Calculated properties

With r2SCAN, we obtain for Fe₃YLa₂Si₆ (C2/m, No. 12) a mass density of 5.558 g/cc, a nearest-neighbor distance averaged over all atoms of 2.506 Å, a cell length a of 6.779 Å, a lattice constant b of 11.73 Å, a c of 5.741 Å and a β angle of the conventional unit cell of 113.1 deg.

With HSE06+D3, we obtain for Al₃As₃Si₃SeS₂ (P31m, No. 157) a mass density of 3.162 g/cc, a nearest-neighbor distance averaged over all atoms of 2.350 Å, a cell length a of 6.327 Å, a c of 8.075 Å, an average distance from S to its 3 nearest neighbors of 2.306 Å and an average distance from Se to its 3 nearest neighbors of 2.431 Å.